Simulation summary

r²SCAN predicts that Zn in solid solution in hexagonal NbN [P6̄m2, no. 187] (rich limits set by the pure elements or spontaneous vacancies, ignoring other compounds) (remark: not checked against measurements) has a Nb-rich equilibrium activation enthalpy of interstitial diffusion, with its most stable site as the zero of energy of 7.37 eV and a N-rich equilibrium activation enthalpy of interstitial diffusion, with its most stable site as the zero of energy of 10.03 eV.
optB86b-vdW on r²SCAN geometries gives Cd in solid solution in orthorhombic Ni₂Si [Pnma, no. 62] (rich limits set by the pure elements or spontaneous vacancies, ignoring other compounds) (remark: not checked against measurements; the whole cell distorts, so it may depend on the cell's size; this route is in doubt) a Ni-rich equilibrium activation enthalpy of interstitial diffusion, with its most stable site as the zero of energy of 5.89 eV and a Si-rich equilibrium activation enthalpy of interstitial diffusion, with its most stable site as the zero of energy of 4.55 eV.